1. the gas-phase dissociative electron attachment e⁻ + GeH2Cl2 → GeH2Cl + Cl⁻: ωB97M-V//ωB97X-D3(BJ) (remark: not checked against measurements) thermochemical threshold energy at 0 K 0.48 eV
2. CH3C(C)C adsorbed on the Rh(111) surface: rev-vdW-DF2 (remark: this method missed its lab check) formation energy (against CH4(g) and H2(g)) 4.14 eV